DFT results

formula  space group  case  functional  remark  E_vac − E_CBM [eV]
LiCaAs  Pnma  (001)-oriented surface, d_slab = 11.8 Å  HSE06  -  1.65
CsNa2F3  Immm  (010)-oriented surface, d_slab = 11.4 Å  HSE06  -  0.74
In4GaPAs4  Cm  (010)-oriented surface, d_slab = 6.3 Å  HLE16  -  4.78
RbCuO2  Cmcm  (100) surface, 9.7 Å film  LDA  -  3.25
SnP2O6F2  P-3  sheet, 2-layer-thick film  HSE06+D3  -  3.19
Li2CdSiS4  I-4  (100) surface, 14.0 Å film  LDA  -  3.37
InGa3N2As2  P3m1  (11-20)-oriented surface, d_slab = 3.6 Å  TM  -  3.49
Fr2Zn2Te3  C2/m  (010)-oriented surface, d_slab = 8.9 Å  PBEsol  doubtful: the cells may differ in a second way, such as a distortion that only some of them made, so their differences needn't come from the stated change  2.67
KLiCu2Cl4  I222  (001)-oriented surface, d_slab = 12.0 Å  HSE06  -  2.43
AgBiSF2  Cmcm  (100)-oriented surface, d_slab = 7.6 Å  HSE06  -  2.98
Sb2SSe2  R3m  sheet, 3-layer-thick film  PBEsol+D3  doubtful: the smearing may have much effect on the result  5.96
BaSr2O3  Immm  (100)-oriented surface, d_slab = 3.7 Å  r2SCAN  -  0.92
InGa4As2Sb3  I-4m2  (100) surface, 8.5 Å film  r2SCAN  -  4.11
Th2N2S  P-3m1  (11-20)-oriented surface, d_slab = 4.0 Å  HSE06  -  2.04
RhPCl2  -  substitutional arsenic on the phosphorus site in a sheet, 1 of 9 replaced  HSE06  doubtful  4.69
InAl2N3  Cc  (010)-oriented surface, d_slab = 9.7 Å  SG4  -  3.66
MgHgI2  R-3m  (11-20)-oriented surface, d_slab = 12.3 Å  AM05  -  2.53
LaBiO4  C2/c  (001)-oriented surface, d_slab = 4.1 Å  PBEsol  -  4.68
WMo2Se3Te3  Cm  sheet, 2 layers  rev-vdW-DF2  doubtful  3.79
Ca2PbI6  P-31m  sheet, 1 ML  r²SCAN+D3(BJ)  -  2.78
ThCuPO  P4/nmm  (100)-oriented surface, d_slab = 3.9 Å  HSE06  -  3.60
TlNbOF4  C2  (100)-oriented surface, d_slab = 4.6 Å  PBEsol  -  3.95
CdZn3Se2Te2  Cm  (010)-oriented surface, d_slab = 8.4 Å  HSE06  -  3.46
NaIBr2  P6_3/mmc  (11-20)-oriented surface, d_slab = 11.5 Å  r²SCAN+D3(BJ)  -  4.49